First-principles data

Formula & Space group & System & Method & Remark & Result \\
\hline
orthorhombic Fe3Co2Ni & Cmmm, #65 & (100) surface, 5.7 Å slab & DFT-PBE & - & electronic density of states near the Fermi level (within about 0.2 eV) 0.969 states/eV per atom; spin polarization P close to the Fermi level -64.45 %; largest single-site spin moment (m_max) 3.009 μB \\
rock-salt InN & Fm-3m, #225 & (001) surface, 11.6 Å slab & DFT-PBEsol & - & electronic density of states near the Fermi level (within about 0.2 eV) 0.073 states/eV per atom \\
tetragonal Ti2AuCu & P4mm, #99 & - & DFT-PBEsol & - & electronic density of states near the Fermi level (within about 0.2 eV) 0.555 states/eV per atom; Fermi velocity averaged over the Fermi surface 3.901 10⁵ m/s \\
antifluorite Be2B & - & (111) surface, 10.6 Å slab & DFT (r2SCAN) & - & electronic density of states near the Fermi level (within about 0.2 eV) 0.293 states/eV per atom \\
orthorhombic FeNiB2 & Pmn21, #31 & (010) surface, 5.1 Å slab & DFT (LDA) & - & electronic density of states near the Fermi level (within about 0.2 eV) 0.851 states/eV per atom \\
rhombohedral Ti4C3N & R-3m, #166 & - & DFT-PBE & - & electronic density of states near the Fermi level (within about 0.2 eV) 0.209 states/eV per atom \\
orthorhombic TiSi & Cmmm, #65 & (100) surface, 9.1 Å slab & DFT (LDA) & - & electronic density of states near the Fermi level (within about 0.2 eV) 0.824 states/eV per atom \\
rhombohedral NbSSe & R3m, #160 & - & vdW-DF-cx & - & electronic density of states near the Fermi level (within about 0.2 eV) 0.891 states/eV per atom; Fermi velocity averaged over the Fermi surface 2.310 10⁵ m/s \\
cubic BeOs2Si & Fm-3m, #225 & (110) surface, 8.1 Å slab & DFT-PBEsol & - & electronic density of states near the Fermi level (within about 0.2 eV) 0.733 states/eV per atom \\
CoAg & R-3m & - & DFT-PBE & - & electronic density of states near the Fermi level (within about 0.2 eV) 1.021 states/eV per atom; Fermi velocity averaged over the Fermi surface 3.431 10⁵ m/s; spin polarization P close to the Fermi level -72.97 %; largest single-site spin moment (m_max) 1.751 μB \\
Mn3Ir & - & thin (0001)-oriented layer, thickness ≈ 8 Å, Mg substituted for the outermost Mn & DFT-PBE & - & electronic density of states near the Fermi level (within about 0.2 eV) 0.939 states/eV per atom \\
LaSn2 & Cmmm & (100) surface, 9.1 Å film & DFT-PBEsol & doubtful & electronic density of states near the Fermi level (within about 0.2 eV) 0.345 states/eV per atom \\
hexagonal NbS2 & P63mc, #186 & - & DFT (LDA) & - & electronic density of states near the Fermi level (within about 0.2 eV) 0.558 states/eV per atom \\
Hf2PtCu & P4/mmm & (110) surface, 7.0 Å film & DFT-PBE & - & electronic density of states near the Fermi level (within about 0.2 eV) 1.103 states/eV per atom \\
alpha-SnO & P4/nmm & - & DFT (LDA) & - & electronic density of states near the Fermi level (within about 0.2 eV) 0.064 states/eV per atom \\
trigonal MnCoS2 & P-3m1, #164 & (10-10) surface, 11.3 Å slab & DFT-PBEsol & - & electronic density of states near the Fermi level (within about 0.2 eV) 0.629 states/eV per atom; spin polarization P close to the Fermi level 18.39 %; largest single-site spin moment (m_max) 2.510 μB \\
rhombohedral FePd & R-3m, #166 & (11-20) surface, 4.0 Å slab & DFT (LDA) & - & electronic density of states near the Fermi level (within about 0.2 eV) 0.996 states/eV per atom; spin polarization P close to the Fermi level -64.85 %; largest single-site spin moment (m_max) 3.045 μB \\
orthorhombic Ni2GaAs & Pmn21, #31 & (100) surface, 3.4 Å slab & DFT-PBEsol & - & electronic density of states near the Fermi level (within about 0.2 eV) 0.803 states/eV per atom \\
orthorhombic HfTiGe2Si2 & F222, #22 & (110) surface, 6.5 Å slab & DFT (LDA) & - & electronic density of states near the Fermi level (within about 0.2 eV) 0.477 states/eV per atom \\
cubic IrCoAl2 & Fm-3m, #225 & (110) surface, 12.4 Å slab & DFT-PBEsol & - & electronic density of states near the Fermi level (within about 0.2 eV) 0.412 states/eV per atom \\
MoSi2 & - & (001) film, about 8 Å thick & DFT (LDA) & - & electronic density of states near the Fermi level (within about 0.2 eV) 0.504 states/eV per atom \\
orthorhombic Nb2GeS & Imm2, #44 & (010) surface, 3.5 Å slab & optB86b-vdW & - & electronic density of states near the Fermi level (within about 0.2 eV) 0.883 states/eV per atom \\
BaMg2N2 & - & thin (110)-oriented layer, roughly 11 angstroms thick, using the ordered phase's crystallographic axes & DFT (r2SCAN) & - & electronic density of states near the Fermi level (within about 0.2 eV) 0.061 states/eV per atom \\
HfZrC2 & P4/mmm & (110) surface, 7.0 Å film & r2SCAN+SOC & - & electronic density of states near the Fermi level (within about 0.2 eV) 0.151 states/eV per atom \\